First-principles data

Q: What does DFT-r2SCAN give for Pb substituting for Hg (Pb(Hg)) in Cu₂HgS₄Si (Pmn2₁) (substituted fraction x = 1/4)?
A: The lattice constant a is 7.795 Å, the unit cell dimension b is 6.395 Å, the lattice constant c is 6.273 Å, the ⟨d⟩ from the doped site to its 4 NNs is 2.813 Å and the lattice volume change on a per-atom basis is 1.714 %.

Task: estimate the DFT-r2SCAN result for the niobium carbide Nb₂C (P3̄m1).
Answer: lattice constant a 3.132 Å and lattice constant c 4.979 Å
Measurements on it find a = 3.122, c = 4.964 Å (Mo2C type).